| Formula | Space group | Theory | Remark | ΔHf [eV/atom] |
|---|---|---|---|---|
| HfTe4 | P4/mcc | r²SCAN-L | - | -0.55 |
| Ba2CaMoO6 | No. 12 | HSE06 hybrid DFT | doubtful: it includes the strain energy of another functional's geometry | -2.72 |